Within r²SCAN+rVV10, copper (110) surface, bare before adsorption, with 22.3 × 10¹⁴ O atoms/cm² adsorbed (0.72 nm² cell) (remark: a rebuilt layer, which a real surface needn't reach; from a provisional projection; r2SCAN+rVV10's magnetism here may be an artefact) is found to have an average back-bond ICOHP to Cu before surface modification (bonds that stay intact, surface Cu that receives 1 added O) of -0.84 eV and a mean ICOHP of the intact Cu–Cu back bonds after modification, for surface Cu bonded to 1 added O of -0.75 eV.